MgCdZn2Te4 (space group I-42m) by r2SCAN's bands fitted to HSE06's (with spin-orbit coupling) → Eg of the adopted band structure in HSE06 with spin-orbit interaction 1.96 eV
NaAgGa2O4 (space group I-4, #82) by r2SCAN's bands fitted to HSE06's (with spin-orbit coupling) → Eg of the adopted band structure in HSE06 with spin-orbit interaction 2.41 eV
FeSi4P4 (space group P1, #1) by r2SCAN's bands fitted to HSE06's (with spin-orbit coupling) → Eg of the adopted band structure in HSE06 with spin-orbit interaction 1.76 eV
Tl2MgSiTe4 (space group I-42m) by r2SCAN's bands fitted to HSE06's (with spin-orbit coupling) → Eg of the adopted band structure in HSE06 with spin-orbit interaction 0.90 eV
Al2SbSe4 (space group P4/nnc, #126) by r2SCAN's bands fitted to HSE06's (with spin-orbit coupling) → Eg of the adopted band structure in HSE06 with spin-orbit interaction 2.54 eV
stannite Cu2ZnSiS4 (space group I-42m) by r2SCAN's bands fitted to HSE06's (with spin-orbit coupling) → Eg of the adopted band structure in HSE06 with spin-orbit interaction 2.54 eV
BeCdGe2P4 (space group I-4, #82) by r2SCAN's bands fitted to HSE06's (with spin-orbit coupling) → Eg of the adopted band structure in HSE06 with spin-orbit interaction 1.71 eV
CaBi2Te4 (space group R-3m, #166) by r2SCAN's bands fitted to HSE06's (with spin-orbit coupling) → Eg of the adopted band structure in HSE06 with spin-orbit interaction 0.12 eV
SrCuAs (space group P6_3/mmc, #194) by r2SCAN's bands fitted to HSE06's (with spin-orbit coupling) → Eg of the adopted band structure in HSE06 with spin-orbit interaction 0.64 eV
YCuTe2 (space group P2/m, #10) by r2SCAN's bands fitted to HSE06's (with spin-orbit coupling) → Eg of the adopted band structure in HSE06 with spin-orbit interaction 0.42 eV
CuAlTeS (space group Cc, #9) by r2SCAN's bands fitted to HSE06's (with spin-orbit coupling) → Eg of the adopted band structure in HSE06 with spin-orbit interaction 2.45 eV
PbSnO3 (space group R-3, #148) by r2SCAN's bands fitted to HSE06's (with spin-orbit coupling) → Eg of the adopted band structure in HSE06 with spin-orbit interaction 4.00 eV